Calculated properties

Q: What does rev-vdW-DF2 give for BH3 adsorbed on the Rh(111) surface with 1.9 preadsorbed acetylacetonate ligands per nm² (1.57 nm² cell, acac: acetylacetonate) (remark: this method missed its lab check on clean surfaces; the clean surface's cell may differ in width)?
A: The change in adsorption energy from the clean surface (positive if weaker) is 0.14 eV.

Task: estimate the RPBE//rev-vdW-DF2 result for HCl on Al-terminated theta-phase CuAl2(001) with a preadsorbed oxygen density of 13.7 × 10¹⁴ atoms/cm² (in-plane cell area 1.46 nm²) (remark: the same calculation in rev-vdW-DF2 missed its lab check on clean surfaces; the surface itself rearranges; the layer rearranges into a lower form than its reference; an adsorbed state may be short-lived; the layer has a lower arrangement that the search missed; may include a further rebuilding of the surface; it binds differently on the clean surface).
Answer: change in adsorption energy from the clean surface (positive if weaker) 0.80 eV